crystal  space group  system  functional  result
Mn6Al2GaB6  C2/m  -  PBEsol+DMFT  largest lasting magnetic moment of any d shell in the paramagnetic regime 0.509 μ_B; instantaneous d-shell moment (maximum over sites) 1.901 μ_B; m*/m_band 1.644
ZrTiTa2N4  Pmm2  Hf_Ti, 1 of 4 replaced  r²SCAN+SOC  D(E) averaged from about 0.4 eV below to about 0.4 eV above EF 0.344 states/eV per atom
SrCaAu2Sn2  P-3m1  (11-20) surface, 4.8 Å film  PBEsol  surface energy 0.83 J/m²
SrPb2Te3  P-3m1  -  LDA  directionally averaged hole effective mass (harmonic mean) 0.248 m_e